Simulation summary

| Compound | Symmetry | System | Method | Calculated E$_{g}$ [eV] |
|---|---|---|---|---|
| hexagonal Fe$_{3}$Ru | P-6m2 | spin-unpolarized | r2SCAN | 0.0 |